UY3Rb3Se8 [#166]
functional: r2SCAN+rVV10
site-resolved magnetic moment (U): 2.00 μB

Li3NpCl8 [R-3m]
functional: r2SCAN+rVV10
site-resolved magnetic moment (Np): 2.17 μB

PuSb [P4/mmm]
functional: r2SCAN+rVV10
site-resolved magnetic moment (Pu): 5.35 μB
site-resolved magnetic moment (Sb): -0.13 μB
experiment: PuSb (NaCl type, Fm-3m): ordered moment 0.75 μB (for Pu, ferromagnetic phase)

inverse spinel Fe2CuO4 [#74]
functional: r2SCAN+U
site-resolved magnetic moment (Cu): 0.63 μB

Ni15Cr2Y2 [#166]
functional: r2SCAN
site-resolved magnetic moment (Y): -0.07 μB

Ti2TlCl8 [#2]
functional: r2SCAN+U+rVV10
site-resolved magnetic moment (Ti): 0.43 μB